Simulation summary

gallium selenate (Ga₂(SeO₄)₃) (R3̄, #148)
functional: hybrid DFT (HSE06)
calculated E_gap: 4.9 eV

Ba-Pt-Zn compound Ba₆PtZn (P3̄1c, #163)
functional: DFT (r2SCAN)
volume: 53 A^3/atom

BaSr2In2Sb4 (C2/m)
functional: r²SCAN+rVV10
Ba 5d projected DOS at the Fermi level (states/eV per Ba atom): 0.042
Sr 4d projected DOS at the Fermi level (states/eV per Sr atom): 0.031
In 5s projected DOS at the Fermi level (states/eV per In atom): 0.082
In 5p projected DOS at the Fermi level (states/eV per In atom): 0.047
Sb 5s projected DOS at the Fermi level (states/eV per Sb atom): 0.010
Sb 5p projected DOS at the Fermi level (states/eV per Sb atom): 0.077

silver scandium fluoride (Ag₆ScF₁₂) (R3̄, #148)
functional: DFT (r2SCAN)
elastic constant C15: -2.1 GPa

nickel silicide (Ni₇Si₈) (P2/m, #10)
functional: DFT (r2SCAN)
elastic constant C11: 346 GPa
elastic constant C12: 124 GPa
elastic constant C13: 112 GPa
elastic constant C22: 313 GPa
elastic constant C23: 133 GPa
elastic constant C33: 256 GPa

Nd-Zn compound NdZn₁₁ (I4₁/amd, #141)
functional: DFT (r2SCAN)
elastic constant C11: 176 GPa
elastic constant C12: 58.1 GPa
elastic constant C13: 49.2 GPa
elastic constant C33: 189 GPa
elastic constant C44: 53.9 GPa
elastic constant C66: 54.4 GPa

KHIF (Cm, #8)
functional: r²SCAN+rVV10
m_n* at 11° to the bc-plane normal: 0.31 m₀
conduction-band effective mass along b: 0.36 m₀
electron effective mass along a direction 11° from [001]: 0.43 m₀

SiH₂Br₆ (C2/c, #15)
functional: r²SCAN+rVV10
energy separation ΔE to the next valence band: 0.00 eV